Simulation summary

LDA gives the (0001) surface plane of hexagonal tantalum disilicide (film thickness 6.6 Å) a work function of 4.4 eV. As measured, TaSi2 (P6222) has a work function of 4.71 eV (298 K).
r²SCAN gives a V_Si^0 center in monoclinic MoTi3Si2C6 (C2, no. 5) (supercell size: 36 atoms) an average outward displacement of the defect's nearest neighbors of 0.342 Å and a maximum change in position of a host atom of 0.364 Å.
GGA-PBEsol gives a Ta_W^0 center in trigonal WTaC (P3m1, no. 156) (supercell size: 27 atoms) an average DOS within approximately ±0.4 eV of the Fermi level of 0.342 states/eV per atom.
LAK predicts that a 2D form of orthorhombic ordered GeS0.5Se0.5 (Pmc21, no. 26) (thickness of 2 layers) (remark: doubtful) has an EA of 3.3 eV.
r²SCAN+rVV10+SOC gives a Sn_Al center (next to 1 Cu and 6 Pt) in rhombohedral Al4CuPt3 (R3, no. 146) (x_Sn = 6.25%) an average DOS within approximately ±0.4 eV of the Fermi level of 0.239 states/eV per atom.
LDA predicts that a neutral Ni-on-Sn antisite in Ni4AuCuSn2 (R-3m) (32-atom cell, from the pure elements) (remark: doubtful: it includes the strain energy of another functional's geometry) has an E_form of 1.7 eV.
r²SCAN+D3(BJ) predicts that Sb substituting for Mo in WMoS2Te2 (Cm) (1 in 6) has a M_tot per cell of 1 μ_B and a largest atomic spin magnetic moment of 0.253 μ_B.
GLLB-SC predicts that a sheet of SnPtS2Se2 (Pm) (1 layer) (remark: doubtful) has a CBM effective mass of 0.52 m0.